Computed values

aqueous [TaOF3(OH)(H2O)]⁻, distorted octahedral, singlet by ωB97M-V/SMD//B3LYP-D4 with no outer waters → intrinsic atomic orbital charge on Ta 2.00 e, mean intrinsic atomic orbital charge per F ligand -0.60 e, intrinsic atomic orbital charge on the hydroxide ligand -0.48 e, intrinsic atomic orbital charge on the water ligand 0.12 e, intrinsic atomic orbital charge on the oxo ligand -0.84 e, intrinsic atomic orbital charge on the most positive H 0.432 e
uncharged aqueous species [TaO(OH)3(H2O)2], distorted octahedral structure, 2S + 1 = 1 by ωB97M-V/SMD//B3LYP-D4 with no outer waters → intrinsic atomic orbital charge on Ta 1.89 e, mean intrinsic atomic orbital charge per hydroxide ligand -0.46 e, mean intrinsic atomic orbital charge per water ligand 0.16 e, intrinsic atomic orbital charge on the oxo ligand -0.81 e, intrinsic atomic orbital charge on the most positive H 0.441 e